{"compound": "the gas-phase protolysis CuCl + (CH3)3CNH2 → Cu((CH3)3CNH) + HCl", "method": "r²SCAN-D4//ωB97X-D3(BJ)", "remark": "the same calculation in ωB97M-V missed its lab check on transition metals' reaction enthalpies", "ΔrH(298 K) [kJ/mol]": 118.9}
{"compound": "gas-phase reaction CH3CH2SH + SiCl(OSiH3)3 → HCl + Si(OSiH3)3(SCH2CH3)", "system": "second reactant: a molecular model of a chloride; surface modeled: silica", "method": "r²SCAN-D4//ωB97X-D3(BJ)", "remark": "not checked against measurements", "ΔrH(298 K) [kJ/mol]": 39.1}
{"compound": "gas-phase addition of NH3 to OsO4 to form OsO2(NH2O)(OH)", "method": "r²SCAN-D4//ωB97X-D3(BJ)", "remark": "not checked against measurements", "ΔrH(298 K) [kJ/mol]": 141.2}
{"compound": "gas-phase reaction WOF2 → WOF + F", "method": "PBE0-D3(BJ)", "ΔrH(298 K) [kJ/mol]": 560.7, "entropy of reaction at 298 K and 1 bar [J/(mol K)]": 145}
{"compound": "gas-phase reaction CH3CH(CH3)NC(CH3)NC(CH3)CH3 → CH3CHNC(CH3)NC(CH3)CH3 + CH3", "method": "PBE0-D3(BJ)", "remark": "not checked against measurements", "ΔrH(298 K) [kJ/mol]": 292.3, "entropy of reaction at 298 K and 1 bar [J/(mol K)]": 173}
{"compound": "the gas-phase reaction Mo(acac)3 + H2 → MoH(acac)2 + Hacac", "system": "acac: acetylacetonato", "method": "ωB97M-V//PBE0-D3(BJ)", "remark": "not checked against measurements", "ΔH_rxn at 298 K [kJ/mol]": 188.3, "ΔG (298 K, 1 bar) [kJ/mol]": 159, "ΔG (500 K, 1 bar) [kJ/mol]": 138, "ΔG (700 K, 1 bar) [kJ/mol]": 119}
{"compound": "gas-phase reaction SiI3N(C(CH3)(NCH3))(CH3) → SiI2N(C(CH3)(NCH3))(CH3) + I", "method": "CCSD(T)//PBE0-D3(BJ)", "ΔrH(298 K) [kJ/mol]": 274.9}
{"compound": "NbBr5 + Zn(C2H5)2 → Nb(C2H5)Br4 + Zn(C2H5)Br (gas-phase ligand exchange)", "method": "PW6B95-D3(BJ)//ωB97X-D3(BJ)", "remark": "not checked against measurements", "ΔrH(298 K) [kJ/mol]": -66.6}